## MgSrO₂ (Pnma)
GGA-PBEsol results
remark: doubtful: this method may have relaxed the cell to another structure than the given one
ΔHf: -2.93 eV per atom

## zirconium disulphide (Pa3̄)
r²SCAN results
ΔHf: -1.56 eV per atom
experiment: ZrS2 (P-3m1): formation enthalpy -135.3 kcal/mol (298 K)

## Sb₄N₃F₃ (C2/m)
GGA-PBEsol results
ΔHf: -0.58 eV per atom

## SiGa (Fm3̄m)
SCAN results
remark: doubtful: it includes the strain energy of another functional's geometry
ΔHf: 0.41 eV per atom

## PbPt₂Co₂Ge (P6̄m2)
r²SCAN results
remark: doubtful
ΔHf: 0.12 eV per atom

## ordered TiSi₀.₇₅Ge₀.₂₅ (P2/m)
AM05 results
remark: doubtful: it includes the strain energy of another functional's geometry
ΔHf: -0.62 eV per atom

## WSr₂O₅ (Pnma)
GGA-PBE results
ΔHf: -2.72 eV per atom

## cubic PbTiO3 (Pm-3m), started as Pmmm
r²SCAN results
ΔHf: -2.52 eV per atom
experiment: PbTiO3 (distorted CaTiO3 type, P4mm): formation enthalpy -286.5 kcal/mol (298 K)

## Te₈S (C2)
LDA results
ΔHf: -0.01 eV per atom

## ordered Zr₀.₇₅Ti₀.₂₅S₂ (I4̄2m)
GGA-PBEsol results
ΔHf: -1.33 eV per atom

## ordered Hf₀.₅Zr₀.₅SiO₄ (P2)
MACE-MPA-0 (machine-learned potential) results
ΔHf: -3.07 eV per atom

## WPt3 (I4/mmm)
GGA-PBE results
ΔHf: -0.24 eV per atom

## Sn₆Co₉TbHo₂ (P6̄2m)
GGA-PBE results
ΔHf: -0.21 eV per atom

## InKLi₂F₆ (Fm3̄m)
LDA results
remark: doubtful: it includes the strain energy of another functional's geometry
ΔHf: -2.66 eV per atom

## TiNi2Cu (Fm-3m)
PET-OMat-S (machine-learned potential) results
ΔHf: -0.29 eV per atom

## Co₄ErSi (P6̄m2)
MACE-MPA-0 (machine-learned potential) results
ΔHf: -0.38 eV per atom